First-principles data

Formula  Case  Functional  Remark  Calculated band gap [eV]
skutterudite iridium triantimonide  -0.8% uniaxial strain parallel to [111]  PBE0@PBE  doubtful: the smearing may have much effect on the result  1.14